{"compound": "HfMgF6", "space_group": "#225", "method": "DFT (r2SCAN)", "remark": "doubtful: two programs disagree under PBEsol", "formation enthalpy [eV atom⁻¹]": -4.00}
{"compound": "indium(III) arsenate", "space_group": "#82", "method": "DD-r2SCANH", "calculated Eg [eV]": 6.98}
{"compound": "GaSCl", "space_group": "R3m", "system": "on the lattice of AlSCl", "method": "r2SCAN+D3(BJ)", "average distance from each atom to its closest neighbor [Å]": 2.185, "mean distance between the gallium site and the 4 closest atoms [Å]": 2.263}
{"compound": "CdSrBaTeO6", "space_group": "#8", "method": "DFT (r2SCAN)", "static k value": 20.5}